Computed values

According to DFT (PBEsol), AlMo (space group Fd-3m) has a volume per atom of 15 Å³/atom.